Simulation summary

hexagonal AgLiSO4 (P63, hexagonal)
functional: PBE
electron effective mass: 0.62 m_0

cubic K2TeCl6
functional: revPBE+SOC
remark: doubtful
electron effective mass: 1.11 m_0

tetragonal HfTiSi2O8 (I-4m2, tetragonal), +2.4% biaxial strain in the (001) plane
functional: PBEsol
remark: doubtful: the k-points may have missed a band edge, or a crossing of bands
electron effective mass: 3.80 m_0

Al4Se3S (P3m1)
functional: r2SCAN+D3(BJ)
electron effective mass: 0.49 m_0

cubic AgVO3 (Fd-3m, cubic)
functional: PW91
electron effective mass: 0.54 m_0

o-HfO2 (Pca21, orthorhombic)
functional: PBEsol
electron effective mass: 1.83 m_0

MgB2H8 (P42nm), +1% biaxial strain in the (100) plane, other dimensions held
functional: LDA
electron effective mass: 0.52 m_0

GaNbC2 (P63mc), +3% biaxial strain in the (11-20) plane
functional: LAK
electron effective mass: 0.29 m_0